DFT results

crystal, space group, case, method, remark, surface energy [J/m²]
tetragonal BeGeAs2, "I-42d, No. 122", (112) slab, r2SCAN+rVV10, may be polar, 1.21
TaNbO4, Cmmm, (010) surface, r²SCAN, -, 0.97